AgAuTe (#12) by LDA → electronic density of states near the Fermi level (within about 0.2 eV) 0.182 states/eV per atom
MgCu₂Zn₄ (#166) by r2SCAN+rVV10 → electronic density of states near the Fermi level (within about 0.2 eV) 0.177 states/eV per atom
Sc₃RhAl₃Si₂ (#189), (10-10) face, 17.1 Å thick film by r²SCAN → electronic density of states near the Fermi level (within about 0.2 eV) 0.342 states/eV per atom
Ir₂CoZn (#160), (11-20) face, 8.1 Å thick film by PBEsol → electronic density of states near the Fermi level (within about 0.2 eV) 1.088 states/eV per atom, spin polarization near the Fermi level -18.61 %, maximum atom-resolved spin moment 1.808 μB
TiSi2-type TiGe₂, (001) face, 6.5 Å thick film by LDA → electronic density of states near the Fermi level (within about 0.2 eV) 1.060 states/eV per atom
Ni₈ZnSi₂ (#71), (001) face, 10.6 Å thick film by HSE06 → electronic density of states near the Fermi level (within about 0.2 eV) 0.386 states/eV per atom
In₃NSb₂ (#119), (100) face, 4.2 Å thick film by PBEsol → electronic density of states near the Fermi level (within about 0.2 eV) 0.126 states/eV per atom
PtTe₂ (#12), 2D slab, 2-layer-thick film by GAM → electronic density of states near the Fermi level (within about 0.2 eV) 0.311 states/eV per atom
Sc₆Rh₅Ge (#71), (001) face, 20.5 Å thick film by r2SCAN+rVV10 → electronic density of states near the Fermi level (within about 0.2 eV) 0.542 states/eV per atom
Mn₃Rh, film with its surfaces parallel to the (111) planes, ca. 8 Å thick by rVV10 → electronic density of states near the Fermi level (within about 0.2 eV) 1.370 states/eV per atom
Hf₃Pd₂NiGaAl₂ (#38), (010) face, 12.2 Å thick film by r2SCAN+rVV10 → electronic density of states near the Fermi level (within about 0.2 eV) 0.560 states/eV per atom
Ir₃InAl₂ (#123), (110) face, 4.2 Å thick film by MS1 → electronic density of states near the Fermi level (within about 0.2 eV) 0.825 states/eV per atom